Calculated properties

Calculations on a C atom (bonded to 3 C, and to Mo of the surface) of intact adsorbed Ru(EtCp)2 on clean Mo(110) (coverage 0.89 per nm²) with RPBE ΔSCF on r2SCAN+rVV10 geometries (remark: its lab check passed, but had no case like this; partly dissociated, with a bond stretched by over 18%) yield a core-level C 1s binding energy (from the Fermi level, calibrated to one measured line) of 284.55 eV. Calculations on a C atom (bonded to 3 F, and to Ru of the surface) of intact adsorbed CF3 on Ru(0001), with a full layer of H in fcc hollows (coverage 0.99 per nm²) with r2SCAN ΔSCF on r2SCAN+rVV10 geometries (remark: its lab check passed, but had no case like this; at best metastable, as a reacted form is lower) yield a core-level C 1s binding energy (from the Fermi level, calibrated to one measured line) of 289.31 eV. With r2SCAN ΔSCF on r2SCAN+rVV10 geometries, we obtain for a C atom (in a molecule with no bond to the surface; bonded to 2 H and 2 C) of intact adsorbed (3-aminopropyl)triethoxysilane on hydroxyl-terminated α-Al₂O₃(0001) at a bridging OH coverage of 15.3 nm⁻² (coverage 0.73 per nm²) (remark: its lab check passed, but had no case like this) a core-level C 1s binding energy (from the vacuum level of the adsorbate-free surface, calibrated to one measured line) of 290.02 eV. With r2SCAN ΔSCF on r2SCAN+rVV10 geometries, we obtain for a C atom (in a molecule with no bond to the surface; bonded to 3 H and N; one of 4 alike) of intact adsorbed Mo(NtBu)2(NMe2)2 on silanol-terminated SiO₂ (α-cristobalite, (101) face) with 4.9 single ≡Si–OH sites per nm² (coverage 0.61 per nm²) (remark: its lab check passed, but had no case like this) a core-level C 1s binding energy (from the vacuum level of the adsorbate-free surface, calibrated to one measured line) of 291.24 eV.